Calculated properties

Task: estimate the PBE+D4 result for Cu1 O2 Zn1 (space group R3̄m) (at 12 GPa) (remark: doubtful: it includes the strain energy of another functional's geometry).
Answer: ΔH relative to Cm -99.41 meV/atom